Computed values

SnHf4GeSi2O16 in P-4m2, #115 / DFT-r2SCAN (remark: doubtful: it includes the strain energy of another functional's geometry) / formation energy -3.1 eV/atom
delafossite InCuO2 in R-3m, #166, (10-10) surface plane, 4.8 Å film / DFT-PBEsol / surface energy 1.4 J/m2
HfSiO4 in P21/c, #14, (001) surface plane, 7.5 Å film / HSE06@PBE / electron affinity 2.1 eV
L10 NiPt in P4/mmm, (110) surface, 9.6 Å film / DFT-PBE / magnetic moment 0.5 μB/atom
PtNi3Al4 in Cmmm, (100) surface, 5.8 Å film / MACE-MPA-0 (machine-learned potential) / surface energy 1.9 J/m2
W / DFT-PBE / lattice constant a 3.182 Å / density 18.96 g/cm³ / mean distance to the nearest neighbour 2.755 Å / shortest distance between two atoms 2.755 Å [experiment: a = 3.165 Å (bcc, 298 K), density 19.3 g/cm³ (cubic)]
Al4InSb5 in R3m, #160, (11-20) surface plane, 4.4 Å film / PET-OMat-S (machine-learned potential) / surface energy 0.4 J/m2
Ca2NH in P-3m1, #164, (11-20) surface plane, 3.5 Å film / DFT-HSE06 / electron affinity 1.1 eV
Cs3OCl in Pnma, (010) surface, 4.5 Å film / MACE-MPA-0 (machine-learned potential) / surface energy 0.1 J/m2
CoSbS in P213, #198, P substitutional on S (P(S)), 1 in 16 / SevenNet-l3i5 (machine-learned potential) / substitution energy 0.1 eV
2H-MoS2 in P63/mmc / HSE06@PBE / calculated widest gap near the Fermi level 1.407 eV / calculated gap between filled and empty levels 1.407 eV
YKF4, (11-20) slab, about 8 Å thick (on the ordered crystal's own axes) / DFT-r2SCAN / ionization potential 8.0 eV